Simulation summary

## (11-20) PbMgCSe surface in R3m, rhombohedral, slab thickness = 3.9 Å
vdW-DF-C09 results
calculated smallest direct gap: 0.749 eV